HSE06 run on α-Al2O3, N_O–Zn_Al center finished: binding energy of the complex ((N_O-Zn_Al)^{••} formed from N_O^{••} + Zn_Al^{×}, isolated defects minus complex) = 2.15 eV, binding energy of the complex ((N_O-Zn_Al)^{×} formed from N_O^{•} + Zn_Al′, isolated defects minus complex) = 0.96 eV, binding energy of the complex ((N_O-Zn_Al)′ formed from N_O^{×} + Zn_Al′, isolated defects minus complex) = 0.19 eV, binding energy of the complex ((N_O-Zn_Al)′′ formed from N_O′ + Zn_Al′, isolated defects minus complex) = -0.65 eV
r2SCAN run on monoclinic ZrO2, Ga_Zr–Sr_Zr center (remark: the host may rearrange around Ga_Zr–Sr_Zr(0); the host may rearrange around Sr_Zr(0)) finished: binding energy of the complex ((Ga_Zr-Sr_Zr)^{×} formed from Ga_Zr^{×} + Sr_Zr^{×}, isolated defects minus complex) = 1.36 eV
r2SCAN run on HfZrO4 (space group Pc), Sr on Hf's site next to Ta on Hf's site, an ordered alloy finished: binding energy of the complex ((Sr_Hf-Ta_Hf)′ formed from Sr_Hf′′ + Ta_Hf^{•}, isolated defects minus complex) = 0.45 eV, binding energy of the complex ((Sr_Hf-Ta_Hf)′′ formed from Sr_Hf′′ + Ta_Hf^{×}, isolated defects minus complex) = 0.11 eV, binding energy of the complex ((Sr_Hf-Ta_Hf)′′′ formed from Sr_Hf′′ + Ta_Hf′, isolated defects minus complex) = -0.08 eV
PBE0 run on monoclinic HfO2 (space group P21/c), Sr on Hf's site next to interstitial F (remark: Sr_Hf–F_i can rearrange into a lower defect; F_i can rearrange into a lower defect) finished: binding energy of the complex ((Sr_Hf-F_i)′′′ formed from Sr_Hf′′ + F_i′, isolated defects minus complex) = 0.36 eV
PBE0 run on monoclinic Ga2O3, Sn_Ga–O_i center finished: binding energy of the complex ((Sn_Ga-O_i)^{••} formed from Sn_Ga^{•} + O_i^{•}, isolated defects minus complex) = -0.45 eV, binding energy of the complex ((Sn_Ga-O_i)′ formed from Sn_Ga^{•} + O_i′′, isolated defects minus complex) = 1.23 eV
HSE06 run on α-quartz SiO2 (space group P3_221), Mg_Si–F_i center (remark: Mg_Si–F_i(-3) may not be converged; Mg_Si–F_i can rearrange into a lower defect; F_i can rearrange into a lower defect) finished: binding energy of the complex (E_F at the CBM, isolated defects minus complex) = -1.21 eV
HSE06 run on cubic In2O3, Ga_In–Zn_In center (remark: the host may rearrange around Ga_In–Zn_In(+1); the host may rearrange around Zn_In(+1)) finished: binding energy of the complex ((Ga_In-Zn_In)^{•} formed from Ga_In^{×} + Zn_In^{•}, isolated defects minus complex) = 0.11 eV
HSE06 run on CuAu-I ordered InGaAs2 (space group P-4m2), Zn_Ga–Va_In center, ordered alloy structure (remark: Zn_Ga–v_In(0) can rearrange into a lower defect; the host may rearrange around Zn_Ga–v_In(0); v_In can rearrange into a lower defect) finished: binding energy of the complex (E_F at the VBM, isolated defects minus complex) = 1.00 eV, binding energy of the complex (E_F at midgap, isolated defects minus complex) = 0.45 eV, binding energy of the complex (E_F at the CBM, isolated defects minus complex) = -0.35 eV, binding energy of the complex (neutral defects, isolated defects minus complex) = 1.00 eV
HSE06 run on GaN, C_Ga–Fe_Ga center finished: binding energy of the complex ((C_Ga-Fe_Ga)^{••} formed from C_Ga^{••} + Fe_Ga^{×}, isolated defects minus complex) = 0.24 eV, binding energy of the complex ((C_Ga-Fe_Ga)^{•} formed from C_Ga^{•} + Fe_Ga^{×}, isolated defects minus complex) = 0.09 eV, binding energy of the complex ((C_Ga-Fe_Ga)^{×} formed from C_Ga^{•} + Fe_Ga′, isolated defects minus complex) = 0.81 eV
r2SCAN run on 4H-SiC, B_C–Mg_Si center (remark: B_C–Mg_Si can rearrange into a lower defect) finished: binding energy of the complex ((B_C-Mg_Si)′ formed from B_C′ + Mg_Si^{×}, isolated defects minus complex) = 1.06 eV, binding energy of the complex ((B_C-Mg_Si)′′ formed from B_C′ + Mg_Si′, isolated defects minus complex) = 0.05 eV, binding energy of the complex ((B_C-Mg_Si)′′′ formed from B_C′ + Mg_Si′′, isolated defects minus complex) = -1.75 eV
HSE06 run on InP, C_P–Va_In center (remark: C_P–v_In(+3) can rearrange into a lower defect; C_P–v_In can rearrange into a lower defect; v_In(0) can rearrange into a lower defect; the host may rearrange around v_In(0); v_In can rearrange into a lower defect) finished: binding energy of the complex ((C_P-Va_In)^{•••} formed from C_P′ + Va_In^{×} + 4 h⁺, isolated defects minus complex) = 2.73 eV
HSE06 run on h-BN, Be_B–Mg_B center (remark: Be_B–Mg_B(0) has rearranged away from the named sites) finished: binding energy of the complex ((Be_B-Mg_B)^{×} formed from Be_B′ + Mg_B^{•}, isolated defects minus complex) = 1.41 eV
r2SCAN run on Si, Pd_Si–H_i center finished: binding energy of the complex ((Pd_Si-H_i)^{•} formed from Pd_Si^{×} + H_i^{•}, isolated defects minus complex) = 1.21 eV, binding energy of the complex ((Pd_Si-H_i)^{×} formed from Pd_Si′ + H_i^{•}, isolated defects minus complex) = 1.58 eV, binding energy of the complex ((Pd_Si-H_i)′ formed from Pd_Si^{×} + H_i′, isolated defects minus complex) = 1.44 eV